DFT results

When an O atom (bonded to 2 In and 2 Ga at 1.86 to 2.36 Å) in a-InGaO (In:Ga = 1:2) (non-defective cell, melt-quench realization 8) is calculated with HSE06 on r²SCAN geometries (remark: such values missed their lab check; a learned potential made the glass), the quadrupole coupling C_Q of ¹⁷O is -2.73 MHz.